First-principles data

Y2Ag2Al (Immm) was studied in r2SCAN meta-GGA, where its unscreened free-carrier plasma energy ħω_p equals 4.13 eV, its lowest of the three principal unscreened plasma energies equals 3.74 eV, its ħω of the lowest plasmon equals 12.41 eV, its quasi-static Q_LSPR (−ε1/ε2) at 633 nm equals 0.96, its solar energy absorption of an opaque layer equals 35 % and its visible light transmission (VLT) through a 10 nm film equals 40 %.

Within r2SCAN meta-GGA, Sc3NiCu2Zn3 (P-62m) is found to have an unscreened free-carrier plasma energy ħω_p of 4.43 eV, a lowest of the three principal unscreened plasma energies of 3.84 eV, a ħω of the lowest plasmon of 13.19 eV, a quasi-static Q_LSPR (−ε1/ε2) at 633 nm of 0.03, a solar energy absorption of an opaque layer of 36 % and a visible light transmission (VLT) through a 10 nm film of 24 %.

LaCu3In2 (Cmmm) was studied in r2SCAN meta-GGA, where its unscreened free-carrier plasma energy ħω_p equals 4.92 eV, its lowest of the three principal unscreened plasma energies equals 4.47 eV, its ħω of the lowest plasmon equals 12.27 eV, its quasi-static Q_LSPR (−ε1/ε2) at 633 nm equals 0.46, its solar energy absorption of an opaque layer equals 38 % and its visible light transmission (VLT) through a 10 nm film equals 28 %.

Within r2SCAN meta-GGA, Hf2TiNi2 (Immm) is found to have an unscreened free-carrier plasma energy ħω_p of 3.74 eV, a lowest of the three principal unscreened plasma energies of 2.74 eV, a ħω of the lowest plasmon of 15.60 eV, a quasi-static Q_LSPR (−ε1/ε2) at 633 nm of 0.26, a solar energy absorption of an opaque layer of 38 % and a visible light transmission (VLT) through a 10 nm film of 23 %.

Within r2SCAN meta-GGA, ZrCoZnAl (F-43m) is found to have an unscreened free-carrier plasma energy ħω_p of 1.77 eV, a ħω of the lowest plasmon of 16.24 eV, a solar energy absorption of an opaque layer of 46 %, a visible light transmission (VLT) through a 10 nm film of 21 % and a mean imaginary part of the interband dielectric function from 800 to 2500 nm of 32.

Within r2SCAN meta-GGA, Mg4In2Sn3 (P-1) is found to have an unscreened free-carrier plasma energy ħω_p of 6.64 eV, a lowest of the three principal unscreened plasma energies of 6.18 eV, a ħω of the lowest plasmon of 12.32 eV, a quasi-static Q_LSPR (−ε1/ε2) at 633 nm of 1.3, a solar energy absorption of an opaque layer of 17 % and a visible light transmission (VLT) through a 10 nm film of 13 %.

Within r2SCAN meta-GGA, BaPd3Ge (Imma) is found to have an unscreened free-carrier plasma energy ħω_p of 3.46 eV, a lowest of the three principal unscreened plasma energies of 3.33 eV, a ħω of the lowest plasmon of 10.88 eV, a solar energy absorption of an opaque layer of 48 %, a visible light transmission (VLT) through a 10 nm film of 27 % and a hyperbolic spectral bandwidth Δ(ħω) of 0.00 eV.

Within r2SCAN meta-GGA, RhIrPt2 (R3m) is found to have an unscreened free-carrier plasma energy ħω_p of 7.60 eV, a lowest of the three principal unscreened plasma energies of 6.63 eV, a quasi-static Q_LSPR (−ε1/ε2) at 633 nm of 0.96, a solar energy absorption of an opaque layer of 18 %, a visible light transmission (VLT) through a 10 nm film of 12 % and a hyperbolic spectral bandwidth Δ(ħω) of 0.00 eV.

Within r2SCAN meta-GGA, CrNiIr2 (Pmmm) is found to have an unscreened free-carrier plasma energy ħω_p of 5.11 eV, a lowest of the three principal unscreened plasma energies of 4.35 eV, a quasi-static Q_LSPR (−ε1/ε2) at 633 nm of 0.36, a solar energy absorption of an opaque layer of 28 %, a visible light transmission (VLT) through a 10 nm film of 12 % and a hyperbolic spectral bandwidth Δ(ħω) of 0.00 eV.

Ca4AgAl (P4/mmm) was studied in r2SCAN meta-GGA, where its unscreened free-carrier plasma energy ħω_p equals 4.27 eV, its lowest of the three principal unscreened plasma energies equals 4.19 eV, its ħω of the lowest plasmon equals 10.12 eV, its quasi-static Q_LSPR (−ε1/ε2) at 633 nm equals 1.4, its solar energy absorption of an opaque layer equals 30 % and its visible light transmission (VLT) through a 10 nm film equals 56 %.

Y2CoGaC (P4/mmm) was studied in r2SCAN meta-GGA, where its unscreened free-carrier plasma energy ħω_p equals 2.83 eV, its lowest of the three principal unscreened plasma energies equals 2.49 eV, its ħω of the lowest plasmon equals 14.57 eV, its quasi-static Q_LSPR (−ε1/ε2) at 633 nm equals 0.03, its solar energy absorption of an opaque layer equals 44 % and its visible light transmission (VLT) through a 10 nm film equals 26 %.

Within r2SCAN meta-GGA, Ni2GaAl2 (P-3m1) is found to have an unscreened free-carrier plasma energy ħω_p of 5.45 eV, a lowest of the three principal unscreened plasma energies of 4.24 eV, a ħω of the lowest plasmon of 17.11 eV, a solar energy absorption of an opaque layer of 46 %, a visible light transmission (VLT) through a 10 nm film of 31 % and a hyperbolic spectral bandwidth Δ(ħω) of 0.00 eV.